Task: estimate the hybrid DFT (HSE06) result for PbGe3O8 [Cmmm].
Answer: calculated smallest valence-to-conduction band gap at the same k-point 2.059 eV